Computed values

KHBr2 [I4/mcm], Cl substituting for Br, 1 in 16
functional: HSE06
length of lattice vector a: 7.413 angstrom
unit-cell edge length c: 8.394 angstrom
mean shortest interatomic distance from the doping site: 1.382 angstrom
volumetric strain based on volume per atom: -0.199 %

tetragonal Fe13Co3 [P4/mmm, No. 123]
functional: r2SCAN
B0: 194 GPa

monoclinic TaTi3Cu6Ga2 [Cm, No. 8]
functional: vdW-DF-C09
total magnetic moment per atom: 0.2 Bohr magnetons per atom

tetragonal Ti4CuBi2 [I4/mcm, No. 140], (100) slab, 10.5 Å thick film
functional: HSE06
electronic DOS in a window of about ±0.2 eV centered on the Fermi energy: 0.757 states/eV per atom